At the r2SCAN on HSE06 geometries level, the complex formed by niobium replacing hafnium and silicon replacing hafnium in monoclinic hafnium oxide (P2<sub>1</sub>/c) (charge -2, spin 1/2, about C1 symmetry, nucleus: Nb with 7 O at 2.09 to 2.30 Å, part of the defect and with the most spin) (remark: transition-metal guests' couplings missed their lab check; may be spin-contaminated; the orbital term is left out, and may be large; in a test radical the isotropic part was over 25% off the all-electron value) shows an anisotropic hyperfine constant b of ⁹³Nb (A∥ = a + 2b) of 50.5 MHz.